Task: estimate the DFT-PBEsol result for a nitrogen-for-oxygen substitution (site 2 of 6) in Nb1 O5 Ta1 in P2/m, #10 (1 in 20).
Answer: a 5.709 Å, cell length b 3.571 Å, lattice parameter c 12.02 Å, average distance from the impurity site to the 2 nearest atoms 1.984 Å and relative change in volume per atom 0.651 %

Q: What does DFT (LDA) give for a sheet of γ-GaSe in R3m (2 layers)?
A: The CBM depth below vacuum is 4.4 eV.
In experiments on GaSe (phase not stated), the electron affinity is 3.35 eV.

Q: What does DFT (r2SCAN) give for Sc2 Si3 Y2 in P6̄m2, #187?
A: The C44 is 29.68 GPa.

Task: estimate the DFT-PBE result for the (010) surface of orthorhombic NiGe in Pnma (6.9 Å film).
Answer: DOS within ~0.2 eV of E_F 0.465 states/eV per atom